Computed values

Calculations on P_Se (site 7 of 8) in trigonal ordered Hf0.5Zr0.5SnSe4 (P3m1) (1/32 substitution) with rVV10 yield a substitution energy E_sub of 1.72 eV.
With PBEsol, we obtain for vanadium at the Ti position (site 2 of 2) in orthorhombic HfTi2RuO8 (Pmmm) (1/6 substitution) (remark: not the ground state) an electronic DOS in a window of about ±0.4 eV centered on the Fermi energy of 0.377 states/eV per atom, a spin polarization near the Fermi level of -21.61 %, a net spin magnetization integrated over the cell of 5.918 Bohr magnetons and a largest on-site spin moment of 1.083 Bohr magnetons.
Calculations on Hf_Ta (q = 0) in hexagonal HfTaB4 (P6/mmm) (54 atoms/cell) with HSE06 yield an electronic DOS in a window of about ±0.4 eV centered on the Fermi energy of 0.182 states/eV per atom.
With SOGGA, we obtain for Co7ReFe8 (Fd-3m) (far pair) an electronic DOS in a window of about ±0.4 eV centered on the Fermi energy of 1.030 states/eV per atom, a spin polarization near the Fermi level of -42.16 %, a net spin magnetization integrated over the cell of 67.99 Bohr magnetons and a largest on-site spin moment of 2.833 Bohr magnetons.